Simulation summary

At the r²SCAN+rVV10 level, the band of the N-H stretch of weakly hydrogen-bonded NH bonded to two Si (mixed with the antisymmetric N-H stretch of NH2 bonded to Hf and Si; one mode per cell) at the reacting site after the step N-H* + Hf(NEtMe)4 → N-Hf(NEtMe)3* + HNEtMe on β-phase Si3N4 (0001) surface with areal densities of 6.0 NH2/nm² and 6.0 NH/nm² (1.5 nm² cell) (remark: not checked against measurements; the product may have lower forms) shows an infrared intensity (per cell, field normal to the surface) of 2.1 km/mol.

According to PBEsol, the band of the C-C stretch of CH bonded to two C (mixed with the bend of CH bonded to two C; skeletal bend at Si bonded to C and three O; the 3rd highest in wavenumber of 4 such; one mode per cell) at the reacting site after the step O-H* + SiPh(OMe)3 → O-SiPh(OMe)2* + MeOH on (101)-oriented alpha-cristobalite SiO2 with 4.9 Q3 Si-OH surface sites per nm² (1.6 nm² cell) (remark: not checked against measurements; the product may have lower forms; rough, from few k-points) has an infrared intensity (per cell, summed over both in-plane directions) of 1.8 km/mol.

According to PBEsol, the band of the umbrella of CH3 bonded to Si (3 modes per cell) at the reacting site after the step N-H* + SiMe3(NMe2) → N-SiMe3* + HNMe2 on NH2/H-terminated Si(100)-(2×1) (one of each per dimer, all NH2 on the same side of the dimer row) (1.2 nm² cell) (remark: not checked against measurements; the product may have lower forms) has an infrared intensity (per cell, field normal to the surface) of 1.4 km/mol.

At the rev-vdW-DF2 level, the band of the antisymmetric deformation of CH3 bonded to three Ru (the higher in wavenumber of 2 such; one mode per cell) at the reacting site before the step Me* + H* → CH4 (earlier: CH4 dissociates at a bond to H) on adsorbate-free Ru(0001) (1.0 nm² cell) (remark: not checked against measurements) shows an infrared intensity (per cell, field normal to the surface) of 0.5 km/mol.

At the PBEsol level, the band of the bend of OH bonded to two Hf (mixed with the antisymmetric Hf-O stretch of O bonded to three Hf; the 3rd highest in wavenumber of 5 such; one mode per cell) at the reacting site after the step O-HfCl3* + H2O → O-HfCl2(OH)* + HCl (earlier: HfCl4 binds at O-H and loses Cl as HCl) on hydroxylated monoclinic HfO2(-111), with 2.3 terminal OH and 2.3 bridging OH per nm² (1.3 nm² cell) (remark: not checked against measurements; the product may have lower forms) shows an infrared intensity (per cell, field normal to the surface) of 0.0 km/mol.

At the PBEsol level, the band of the symmetric N-H stretch of weakly hydrogen-bonded NH2 bonded to Al (4 modes per cell) at the reacting site before the step N-H* + Hf(NMe2)4 → N-Hf(NMe2)3* + HNMe2 on (10-10) surface of AlN with one NH2 group bonded to each outermost aluminum and one hydrogen atom to each outermost nitrogen (0.9 nm² cell) (remark: not checked against measurements) shows an infrared intensity (per cell, field normal to the surface) of 0.5 km/mol.

At the PBEsol level, the band of the bend of OH bonded to two Al (the 4th highest in wavenumber of 4 such; one mode per cell) at the reacting site after the step O-H* + MoOCl4 → O-MoOCl3* + HCl on hydroxylated alpha-Al2O3 (0001) carrying 15.3 × 10¹⁴ bridging OH/cm² (1.4 nm² cell) (remark: not checked against measurements; the product may have lower forms; less sure, as it couples to atoms that were held; rough, from few k-points) shows an infrared intensity (per cell, summed over both in-plane directions) of 150 km/mol.